When KAu2O4 (#88) is calculated with DFT (r2SCAN) (remark: may be too low, without LO-TO splitting), the phonon cutoff frequency is 673 1/cm.